Calculated properties

MS-B86bl predicts that the (11-20) surface of NbW4Mo (P3m1) (9.0 Å film) (remark: doubtful: it includes the strain energy of another functional's geometry) has a γ_surf of 3.2 J/m².